First-principles data

[ωB97X-D3(BJ)] gas-phase protolysis Pt(CH3O)(CH3)(cod) + CH3OH → Pt(CH3O)2(cod) + CH4, cod: 1,5-cyclooctadiene: length of the new platinum–oxygen bond in the first reaction product = 1.96 angstrom, MBO(Pt–O) for the new bond in the first product = 0.72, Hirshfeld charge of Pt in the first product = 0.52 e, r(H–C) for the bond formed in the second product = 1.10 angstrom, Mayer bond order (MBO) of the newly formed H–C bond in the second product = 1.00